First-principles data

rVV10 gives Hf2Se4SnTe2 (C2/m) (remark: doubtful: the cell and its end members may not have kept one structure) a Hf3Se4Te2–Sn3Se4Te2 mixing energy (C2/m endmembers as reference) of 52.87 meV per atom.